Li2AgSn (space group F-43m) | PET-OMAD-S (machine-learned potential) | polycrystalline shear modulus in the Voigt-Reuss-Hill approximation: 22.21 GPa | Young's modulus (Voigt–Reuss–Hill average): 58.35 GPa | C11: 61.35 GPa | C12: 47.50 GPa | C44: 45.91 GPa | Poisson's ratio (Voigt–Reuss–Hill average): 0.313